- amorphous mixed oxide of indium, gallium and zinc in the atomic proportions 1:4:1, 48 Ga atoms, pristine, quenched model 4: DFT (r2SCAN) (remark: such values missed their lab check; a learned potential made the glass) mean abs(C_Q) of Ga-71 over all sites 15.8 MHz, site-averaged magnitude of the ⁷¹Ga NMR quadrupolar coupling C_Q (27 sites with 4 O in the first coordination shell) 16.4 MHz, site-averaged magnitude of the ⁷¹Ga NMR quadrupolar coupling C_Q (19 sites with 5 O in the first coordination shell) 15.0 MHz
- amorphous mixed oxide of indium, gallium and zinc in the atomic proportions 10:1:1, 6 Ga atoms, pristine, quenched model 5: HSE06 on r2SCAN geometries (remark: such values missed their lab check; a learned potential made the glass) mean abs(C_Q) of Ga-71 over all sites 16.9 MHz, site-averaged magnitude of the ⁷¹Ga NMR quadrupolar coupling C_Q (5 sites with 4 O in the first coordination shell) 16.8 MHz